| compound | symmetry | case | functional | remark | lowest of the three local vibrational mode energies of F (host atoms fixed) [meV] | energy quantum of the second-highest of the three localised fluorine vibrations with the host held fixed [meV] | vibrational quantum hν of F in a rigid host (stiffest of three modes) [meV] |
|---|---|---|---|---|---|---|---|
| Ta5N6 | No. 193 | F at an interstitial site (F_i), most favorable position, F surrounded by 6 N and 2 Ta atoms | r2SCAN | the real crystal is probably full of vacancies, unlike this ideal one | 37 | 48 | 60 |